Zr6ScGa2P3 (C2/m) by HISS => volume 20.2 Å³ per atom
YNiBi (P63/mmc) by PBEsol (remark: without LO-TO splitting) => highest zone-center phonon 213 cm⁻¹
ordered RbGaSi0.5Ge0.5 (P-6m2), ε_biax = +1% in the (0001) plane by HSE06 => volume 30.5 Å³ per atom
TiZr2Se4S2 (C2/m) by rVV10 (remark: without LO-TO splitting) => highest zone-center phonon 308 cm⁻¹
dimanganese arsenide (P4/nmm), under uniaxial strain of +3% in the [100] direction by PBEsol+SOC => density of states within about 0.2 eV of the Fermi level 1.023 states/eV per atom, largest spin moment on one atom 3.515 μB, largest orbital moment on one atom, in size 0.017 μB; vs experiment: unstrained Mn2As (Cu2Sb (C38) type, P4/nmm): ordered moment 3.5 μB (for Mn, 298 K, B site, neutron diffraction)
AsTaO4 (I41/a) by GW (G0W0 from HSE06) => calculated smallest direct gap 3.589 eV
ordered K0.5Li0.5CuBr2 (I222), under uniaxial strain of +0.5% in the [010] direction by r2SCAN => volume 27.9 Å³ per atom
ordered KGa0.5Al0.5O2 (I-4) by mBEEF => formation energy -2.48 eV per atom
chalcopyrite copper aluminum diselenide, ε_biax = -2% in the (100) plane by r2SCAN (remark: without LO-TO splitting) => highest zone-center phonon 370 cm⁻¹
Al3BNP3 (Cm), at a pressure of 2 GPa by DD-r²SCANH => calculated band gap 1.09 eV
Zr3Hf3C (P1) by BEEF-vdW => calculated band gap 0.00 eV
Ag5ZrO3 (P31m) by PBEsol (remark: without LO-TO splitting) => highest zone-center phonon 664 cm⁻¹
Ga2Ni2Ge (P-3m1) by LDA (remark: doubtful: it includes the strain energy of another functional's geometry) => formation energy -0.38 eV per atom
InFe2Ta (Fm-3m) by PBEsol => elastic constant C44 124.5 GPa, Poisson's ratio (Hill average) 0.276, longitudinal speed of sound in a polycrystal 5.559 km/s, transverse speed of sound in a polycrystal 3.092 km/s, elastic Debye temperature 427.3 K
ordered PbS0.25Se0.5Te0.25 (R3m), under biaxial strain of +3% in the (11-20) plane, other dimensions fixed by MS1 => calculated smallest direct gap 0.916 eV
La2Al3C (Imm2) by optB88-vdW => density of states within about 0.2 eV of the Fermi level 0.534 states/eV per atom
Nb2MoCo (P4/mmm) by PBEsol => lowest optical phonon at the zone centre (negative if imaginary) 113.5 cm⁻¹
PdTa3 (Pm-3n) by LDA => Poisson's ratio (Hill average) 0.318, longitudinal speed of sound in a polycrystal 4.731 km/s, transverse speed of sound in a polycrystal 2.445 km/s, elastic Debye temperature 320.0 K
ordered CuAlS1.5Te0.5 (C2) by PET-MAD-S 1.6 (machine-learned potential) (remark: without LO-TO splitting) => highest zone-center phonon 419 cm⁻¹
tungsten diarsenide (C2/m), under uniaxial strain of +1% in the [010] direction by PET-OMat-S (machine-learned potential) => lowest optical phonon at the zone centre (negative if imaginary) 121.5 cm⁻¹
ordered TaW0.5Mo0.5As2 (Amm2), at the lattice parameters of Ta2WMoP4 by r2SCAN => phonon-limited resistivity at 300 K 14.9 μΩ cm
PbLi2GeTe2SSe (Cm) by MACE-MPA-0 (machine-learned potential) => bulk modulus 17 GPa
ordered Mg0.25Zn0.5Cd0.25Te (Pm) by r2SCAN => electron effective mass 0.13 electron masses
PdSrGe3 (I4mm) by r2SCAN => density of states within about 0.2 eV of the Fermi level 0.364 states/eV per atom, Drude plasma energy (mean over directions) 5.246 eV, Drude plasma energy (in the basal plane) 5.721 eV, Drude plasma energy (along c) 4.136 eV, resistivity times mean free path, ρλ (mean over directions) 15.47 10⁻¹⁶ Ω m², resistivity times mean free path, ρλ (in the basal plane) 13.65 10⁻¹⁶ Ω m²